Simulation summary

| formula | symmetry | functional | remark | result | measured |
|---|---|---|---|---|---|
| H$_{4}$Si$_{9}$O$_{16}$ | I$\bar{4}$ | HSE | - | computed direct gap E$_{g}$^dir 8.10 eV | - |
| Fr3ScF6 | Fm-3m | HSE | - | computed direct gap E$_{g}$^dir 7.68 eV | - |
| C$_{6}$ON$_{4}$Se$_{4}$ | Cm | HSE06+D3 | - | computed direct gap E$_{g}$^dir 1.42 eV; mass density 3.26 g/cm^3; E$_{compound}$ − E$_{competing}$ phases 551 meV/atom | - |
| Nd$_{3}$Li$_{3}$Sb$_{4}$ | I$\bar{4}$3d | HSE | 4f levels left out | computed direct gap E$_{g}$^dir 0.58 eV | - |
| ScSn2SbS6 | P1 | HSE06+D3 | - | computed direct gap E$_{g}$^dir 1.54 eV; mass density 4.45 g/cm^3 | - |
| FeCu$_{2}$F$_{6}$ | P2$_{1}$/c | r2SCAN+U | - | computed direct gap E$_{g}$^dir 0.37 eV | - |
| Ti$_{3}$Mg$_{3}$O$_{8}$ | C2/m | r2SCAN+U | - | computed direct gap E$_{g}$^dir 1.05 eV | - |
| TiAlSe$_{3}$ | P2$_{1}$2$_{1}$2$_{1}$ | r2SCAN+U+rVV10 | - | computed direct gap E$_{g}$^dir 0.52 eV | - |
| B2SeS2 | P-4m2 | r2SCAN+rVV10 | - | computed direct gap E$_{g}$^dir 1.55 eV | - |
| InCuSiSe$_{4}$ | I$\bar{4}$ | HSE | - | computed direct gap E$_{g}$^dir 2.15 eV | - |
| VO | Pmmn | HSE | - | computed direct gap E$_{g}$^dir 3.60 eV; mass density 5.64 g/cm^3; E$_{compound}$ − E$_{competing}$ phases -39 meV/atom | VO (cubic, defect NaCl type, Fm-3m): density = 5.76 g/cm³ |
| W$_{3}$O$_{5}$ | Pnma | HSE | - | computed direct gap E$_{g}$^dir 0.53 eV; mass density 10.25 g/cm^3 | - |
| cristobalite-type BAsO4 | I-4 | HSE | - | computed direct gap E$_{g}$^dir 7.30 eV | - |
| TlAgS2 | P2/c | HSE | - | computed direct gap E$_{g}$^dir 1.84 eV; computed band-gap energy (incl. SOC) 1.38 eV | TlAgS2 (phase not stated): band gap = 1.1 eV |
| VMnO$_{3}$-II | - | r2SCAN+U | - | computed direct gap E$_{g}$^dir 0.42 eV | - |
| Ga$_{6}$Fe$_{8}$Mn$_{2}$Cd$_{5}$S$_{28}$ | P1 | HSE | - | computed direct gap E$_{g}$^dir 2.26 eV | - |
| CaPd$_{2}$O$_{6}$Se | P$\bar{1}$ | r²SCAN | - | computed direct gap E$_{g}$^dir 0.38 eV | - |
| Fe$_{2}$O$_{5}$P | P4$_{1}$22 | r2SCAN+U | - | computed direct gap E$_{g}$^dir 0.36 eV | - |
| rhombohedral CaPtH6 | R-3m | HSE | - | computed direct gap E$_{g}$^dir 4.45 eV | - |
| Ti$_{2}$Hf$_{2}$ScAuSrBa$_{5}$O$_{18}$ | Cm | HSE | - | computed direct gap E$_{g}$^dir 3.33 eV | - |
| BiFr$_{5}$H$_{2}$ | Cmmm | HSE | - | computed direct gap E$_{g}$^dir 0.65 eV | - |
| LuSc3Mo2N6 | C222 | HSE | - | computed direct gap E$_{g}$^dir 1.59 eV | - |
| Fe2GeO5 | Pmc21 | HSE | - | computed direct gap E$_{g}$^dir 4.08 eV; mass density 3.49 g/cm^3; E$_{compound}$ − E$_{competing}$ phases 74 meV/atom | - |
| MgScPS | Pnma | HSE | - | computed direct gap E$_{g}$^dir 1.36 eV | - |